Within r2SCAN+D3(BJ)-ATM, orthorhombic BaIrIn2(110) surface (#63) (film thickness 8.2 Å) is found to have a vacuum work function of 3.8 eV.

Within LDA, C54 TiGe2(001) surface (#70) (film thickness 6.5 Å) is found to have a vacuum work function of 4.3 eV.

tetragonal CeTeCl(001) surface (#129) (film thickness 8.1 Å) was studied in LDA, where its vacuum work function equals 4.9 eV.

Within HSE12s, the (110) surface of Ir4Co (I4/m) (12.6 Å film) (remark: doubtful) is found to have a vacuum work function of 5.1 eV.